Sc9ZrIn2 (space group P4/mmm) by DFT (r2SCAN) => D(E) averaged from about 0.4 eV below to about 0.4 eV above EF 1.277 states/eV per atom
Pd5Ag2Te (space group I4mm), substitutional Se impurity at the Te site (SeTe), 1 in 4 by DFT (PBEsol) => D(E) averaged from about 0.4 eV below to about 0.4 eV above EF 0.487 states/eV per atom
Ca2Zn7Al (space group P-4m2), Ta substituting for Ca, 1 in 8 by DFT (r2SCAN) => D(E) averaged from about 0.4 eV below to about 0.4 eV above EF 0.397 states/eV per atom
ScPt2Zn (space group P63/mmc), neutral native Sc interstitial (Sc_i), 32-atom cell by HSEsol => D(E) averaged from about 0.4 eV below to about 0.4 eV above EF 0.312 states/eV per atom